Computed values

GaRuO4 (P21/c) by r²SCAN => formation energy per atom -1.47 eV/atom
Rb2S3 (Cmc21) by r2SCAN+rVV10 => formation energy per atom -0.98 eV/atom
Al5C3N (P6_3mc, hexagonal) by r²SCAN => formation energy per atom -0.48 eV/atom
TlCuMnS2 (I-4m2, tetragonal) by r²SCAN => formation energy per atom -0.68 eV/atom
SrBiO2Cl (Cmcm, orthorhombic) by r²SCAN => formation energy per atom -2.23 eV/atom
HfP2S6 (Fdd2, orthorhombic) by r²SCAN => formation energy per atom -0.80 eV/atom
Ca4HgO5 (C2/m) by r²SCAN => formation energy per atom -2.64 eV/atom
Ti5GaSb2 (I4/mcm, tetragonal) by r²SCAN => formation energy per atom -0.62 eV/atom
LiMoO(PO4) (P-1) by r2SCAN+U => formation energy per atom -2.39 eV/atom
MnFeAl2 (P4/mmm, tetragonal), no spin by r²SCAN => formation energy per atom 0.06 eV/atom
Li2TeS3 (P21/c) by r²SCAN => formation energy per atom -0.80 eV/atom
YMoO3 (Pnma) by HSE => formation energy per atom -2.68 eV/atom
TaNb5 (Cmmm, orthorhombic) by r²SCAN => formation energy per atom 0.00 eV/atom
GaAlSb2 (P-4m2, tetragonal) by r2SCAN+rVV10 => formation energy per atom -0.22 eV/atom
Te2Se (P6_3mc, hexagonal) by r2SCAN+rVV10 => formation energy per atom 0.04 eV/atom
Sr4Sb2O (I4/mmm, tetragonal) by r2SCAN+rVV10 => formation energy per atom -1.54 eV/atom